Computed values

Q: What does ωB97M-V//ωB97X-D3(BJ) give for F + Al(C2H5)3 → HF + Al(C2H4)(C2H5)2 (abstraction, gas phase)?
A: The reaction enthalpy at 298 K is -200.9 kJ/mol, the Gibbs energy of reaction at 100 °C and 1 bar is -205.2 kJ/mol, the Gibbs energy of reaction at 200 °C and 1 bar is -207.3 kJ/mol, the Gibbs energy of reaction at 300 °C and 1 bar is -209.5 kJ/mol and the Gibbs energy of reaction at 400 °C and 1 bar is -211.9 kJ/mol.

Task: estimate the BEEF-vdW on rev-vdW-DF2 geometries result for an ordered monolayer of the amine C8H19N (R-NH2 → RNH2*, R = octyl) on bare Ir(111) (4.49 molecules per nm², 2 per cell) (remark: not checked against measurements; a thicker slab probably binds a little more strongly).
Answer: reaction energy per molecule (from the uncoated surface and the gas, negative if favourable) -1.12 eV